When orthorhombic SrAlB3O7 (Cmme, orthorhombic) is calculated with r²SCAN, the cv at 298 K is 0.640 J/(g K).
When tetragonal NaAgO (I4/mmm, tetragonal) is calculated with r²SCAN, the cv at 298 K is 0.444 J/(g K).
When orthorhombic KNa2GaO3 (Pnma, orthorhombic) is calculated with r²SCAN, the cv at 298 K is 0.727 J/(g K).
We ran r²SCAN on tetragonal Zn3BeS4 (I-42m, tetragonal) and found that its cv at 298 K is 0.515 J/(g K).
When γ-Ca2SiO4 is calculated with r²SCAN, the cv at 298 K is 0.726 J/(g K).
When Mg2HfO4 (C2/m) is calculated with r²SCAN, the cv at 298 K is 0.445 J/(g K).
When zircon-type TmVO4 is calculated with r²SCAN, the cv at 298 K is 0.389 J/(g K).
We ran r²SCAN+rVV10 on orthorhombic DySI (Pmmn, orthorhombic) and found that its cv at 298 K is 0.221 J/(g K).
When orthorhombic Sr2YAlS5 (Cmc2_1, orthorhombic) is calculated with r²SCAN, the cv at 298 K is 0.452 J/(g K).
When trigonal Ba3Sb2 (P-3m1, trigonal) is calculated with r²SCAN+rVV10, the cv at 298 K is 0.188 J/(g K).
We ran r²SCAN on HfGe2O6 (C2/c) and found that its cv at 298 K is 0.385 J/(g K).
We ran r²SCAN on rhombohedral AlIrF6 (R-3, rhombohedral) and found that its cv at 298 K is 0.461 J/(g K).
When FeVF6 (R-3) is calculated with r²SCAN+U, the cv at 298 K is 0.747 J/(g K).
When LiFePO4 (Pnma) is calculated with r²SCAN+U, the cv at 298 K is 0.757 J/(g K).
When tavorite LiV(PO4)F is calculated with r²SCAN+U, the cv at 298 K is 0.792 J/(g K).
When tavorite LiFe(PO4)(OH) is calculated with r²SCAN+U, the cv at 298 K is 0.803 J/(g K).
When NaYMgWO6 (P21) is calculated with r²SCAN, the cv at 298 K is 0.458 J/(g K).
When orthorhombic PrBO3 (Pnma, orthorhombic) is calculated with r²SCAN, the cv at 298 K is 0.413 J/(g K).
When cubic Rb2GeF6 is calculated with r²SCAN, the cv at 298 K is 0.530 J/(g K).
We ran r²SCAN on Cu3PSe3S (Cm) and found that its cv at 298 K is 0.377 J/(g K).
When KSn2Br5 (I4/mcm) is calculated with r²SCAN+rVV10, the cv at 298 K is 0.290 J/(g K).
When YAg3Sc2Se6 (C2/m) is calculated with r²SCAN, the cv at 298 K is 0.297 J/(g K).
We ran r²SCAN+U on orthorhombic K2FeF5 (Pnma, orthorhombic) and found that its cv at 298 K is 0.767 J/(g K).
We ran r²SCAN+rVV10 on monoclinic Mg(H2SO4)2(HSO4)2 (P2_1/c, monoclinic) and found that its cv at 298 K is 0.848 J/(g K).
We ran r²SCAN on Na2Ti6O13 (C2/m) and found that its cv at 298 K is 0.730 J/(g K).
We ran r²SCAN on monoclinic Cs2Th(NO3)6 (P2_1/c, monoclinic) and found that its cv at 298 K is 0.490 J/(g K).
We ran r²SCAN+U on monoclinic BaNiAtO6 (C2, monoclinic) and found that its cv at 298 K is 0.348 J/(g K).
We ran r²SCAN on monoclinic HgCdO2 (C2/m, monoclinic) and found that its cv at 298 K is 0.246 J/(g K).
When tetragonal HgCdS2 (I-42d, tetragonal) is calculated with r²SCAN+rVV10, the cv at 298 K is 0.247 J/(g K).
We ran r²SCAN on monoclinic Li3Ba2NbN4 (C2/c, monoclinic) and found that its cv at 298 K is 0.445 J/(g K).
When KNH2SO3 (Pbcm) is calculated with r²SCAN, the cv at 298 K is 0.834 J/(g K).
When Ba2Lu2O5 (Ima2) is calculated with r²SCAN, the cv at 298 K is 0.274 J/(g K).